Calculations on the (110) surface of Fr2NaFeCl6 in Fm-3m (14.6 Å film) with optPBE-vdW yield a net magnetic moment μ of 0.50 μB/atom. Calculations on orthorhombic gadolinium nickelate (100) (film 8.2 angstroms in thickness) with HSE yield a net magnetic moment μ of 1.60 μB/atom. With GGA-PBEsol, we obtain for the (101) surface plane of Sm₂BiO₂ (samarium bismuth oxide) in #139 (film 3.8 angstroms in thickness) a net magnetic moment μ of 2.01 μB/atom. With GGA-PBEsol, we obtain for the (110) surface plane of Nb₄Mo₃Cr intermetallic in #123 (film 6.7 angstroms in thickness) a net magnetic moment μ of 0.10 μB/atom. With GGA-PBEsol, we obtain for a (100) film of CaVO₃ (calcium vanadium oxide) (around 8 Å in thickness) a net magnetic moment μ of 0.15 μB/atom. Calculations on Sc₂Mn₂CoAl intermetallic in #12 with GGA-PBEsol yield a net magnetic moment μ of 0.29 μB/atom. With GGA-PBEsol, we obtain for the (10-10) surface of RbVBr3 in P63/mmc (19.0 Å film) a net magnetic moment μ of 0.60 μB/atom. Calculations on IrBaGeO₆ in #149 with DFT-LDA (remark: not the ground state) yield a net magnetic moment μ of 0.14 μB/atom. With HSE, we obtain for the (110) surface plane of MnFe₂Ni₂ intermetallic in #123 (film 5.2 angstroms in thickness) a net magnetic moment μ of 2.44 μB/atom. Calculations on the (112̄0) surface plane of KVSe₂ (potassium vanadium selenide) in #194 (film 3.5 angstroms in thickness) with PBEsol+SOC yield a net magnetic moment μ of 0.50 μB/atom. Calculations on NaCl-type uranium monoantimonide with DFT-LDA yield a net magnetic moment μ of 1.24 μB/atom. Calculations on FrCrSe2 in R3m with rMGGAC yield a net magnetic moment μ of 0.75 μB/atom.